ordered NbGa0.5Al1.5 (R-3m, #166) (in the unit cell of Hf2GaAl3) was studied in PET-MAD-S 1.6 (machine-learned potential) (remark: without LO-TO splitting), where its top optical phonon equals 493 cm⁻¹.

ZrSnCl6 (R-3, #148) (in the unit cell of SnZrBr6) was studied in GGA-PBEsol (remark: without LO-TO splitting), where its top optical phonon equals 317 cm⁻¹.

Within r²SCAN, AlWCo2 (P4/mmm, #123) (remark: without LO-TO splitting) is found to have a top optical phonon of 370 cm⁻¹.

ordered Ga0.8Al0.2Sb (Imm2, #44) ([001], [010] shear strain component = +4.5%) was studied in r²SCAN (remark: without LO-TO splitting), where its top optical phonon equals 321 cm⁻¹.

Within r²SCAN, MoMgO4 (I41/a, #88) (remark: without LO-TO splitting) is found to have a top optical phonon of 875 cm⁻¹.

Within r²SCAN, ordered Mg0.75Cd0.25S (P-43m, #215) (remark: without LO-TO splitting) is found to have a top optical phonon of 343 cm⁻¹.

Zn3Hg3SeTe5 (P3m1, #156) was studied in r²SCAN (remark: without LO-TO splitting), where its top optical phonon equals 189 cm⁻¹.

MgLaCuGa (F-43m) was studied in PET-MAD-S 1.6 (machine-learned potential) (remark: without LO-TO splitting), where its top optical phonon equals 188 cm⁻¹.